{"compound": "a single Sb adatom on Si(111), with one F on each top Si atom", "method": "r2SCAN+rVV10", "remark": "the adatom is metastable, as it's lower once it enters or rearranges the surface; an idealized termination", "nearest F neighbor distance at the minimum-energy binding site [Å]": 3.62, "height above the topmost atom of the clean surface at the most stable adsorption site [Å]": 2.82, "net atomic charge from Bader analysis at the most stable site [e]": 0.06, "absolute value of the Hirshfeld-projected spin moment on the adatom, most stable site [Bohr magnetons]": 2.88}